Computed values

PBEsol run on LaTaAsO [P4/nmm, #129] finished: c33 = 135.2 GPa, c44 = 59.94 GPa, Voigt-Reuss-Hill Poisson ratio ν_VRH = 0.317
PBEsol run on NbMoIr2Al4 [P-4m2] finished: c33 = 271.4 GPa, c44 = 86.35 GPa, Voigt-Reuss-Hill Poisson ratio ν_VRH = 0.339
PBEsol run on Ga2Al5As5Sb2 [R3m] finished: c33 = 129.2 GPa, c44 = 32.31 GPa, Voigt-Reuss-Hill Poisson ratio ν_VRH = 0.263, H_V (empirical estimate) = 5.556 GPa, longitudinal sound speed in the polycrystalline material = 5.137 km/s, transverse elastic wave velocity in the polycrystal = 2.912 km/s
PBEsol run on RbTlHfF6 [P312, #149] finished: c33 = 13.08 GPa, c44 = 6.95 GPa, Voigt-Reuss-Hill Poisson ratio ν_VRH = 0.329, longitudinal sound speed in the polycrystalline material = 2.243 km/s, transverse elastic wave velocity in the polycrystal = 1.132 km/s, Debye temperature from elastic constants = 135.5 K
PBEsol run on NiAuSn [I4/mmm, #139] finished: c33 = 215.1 GPa, c44 = 18.46 GPa, Voigt-Reuss-Hill Poisson ratio ν_VRH = 0.397, longitudinal sound speed in the polycrystalline material = 3.712 km/s, transverse elastic wave velocity in the polycrystal = 1.538 km/s, Debye temperature from elastic constants = 201.6 K
rev-vdW-DF2 run on Hf2SiPTe2 [P-4m2, #115] finished: c33 = 51.08 GPa, c44 = 25.24 GPa, Voigt-Reuss-Hill Poisson ratio ν_VRH = 0.216
AM05 run on Ba4N2HI [R-3m] finished: c33 = 61.30 GPa, c44 = 17.78 GPa, Voigt-Reuss-Hill Poisson ratio ν_VRH = 0.274, longitudinal sound speed in the polycrystalline material = 3.392 km/s, transverse elastic wave velocity in the polycrystal = 1.892 km/s, Debye temperature from elastic constants = 207.7 K
HISS run on La2AgIn3 [P3m1, #156] finished: c33 = 83.27 GPa, c44 = 50.20 GPa, Voigt-Reuss-Hill Poisson ratio ν_VRH = 0.221, longitudinal sound speed in the polycrystalline material = 3.960 km/s, transverse elastic wave velocity in the polycrystal = 2.369 km/s, Debye temperature from elastic constants = 257.6 K
vdW-DF-C09 run on H6O2ICl [R3m, #160] (remark: doubtful: it relaxed to a cell whose proportions differ from the given one's by over 8%) finished: c33 = 13.08 GPa, c44 = 11.96 GPa, highest Γ-point phonon frequency of the simulation cell = 2798 1/cm, Voigt-Reuss-Hill Poisson ratio ν_VRH = 0.269
LDA run on Zn4SSeTe2 [I-42m] finished: c33 = 89.03 GPa, c44 = 38.94 GPa, highest Γ-point phonon frequency of the simulation cell = 292.4 1/cm, Voigt-Reuss-Hill Poisson ratio ν_VRH = 0.303, longitudinal sound speed in the polycrystalline material = 4.346 km/s, transverse elastic wave velocity in the polycrystal = 2.308 km/s
PBEsol run on CaLa2Ga3 [P4/mmm, #123] finished: c33 = 71.92 GPa, c44 = 37.56 GPa, Voigt-Reuss-Hill Poisson ratio ν_VRH = 0.283, longitudinal sound speed in the polycrystalline material = 3.817 km/s, transverse elastic wave velocity in the polycrystal = 2.098 km/s, Debye temperature from elastic constants = 238.6 K
rVV10 run on HfTaSe2Te2 [P-3m1, #164] finished: c33 = 46.81 GPa, c44 = 13.68 GPa, Voigt-Reuss-Hill Poisson ratio ν_VRH = 0.232